First-principles data

Ca2Pb2Mg2WTeO12 [P1] / r²SCAN+rVV10 / energy of formation: -2.37 eV per atom
VMn₆Si₁₁O₃₀ [P1] / r²SCAN+U / energy of formation: -2.73 eV per atom
MnCoSr₂Si₂O₁₀ [P2₁] / r²SCAN / energy of formation: -2.53 eV per atom
K2NiTe2 [Immm] / r²SCAN+rVV10 / energy of formation: -0.78 eV per atom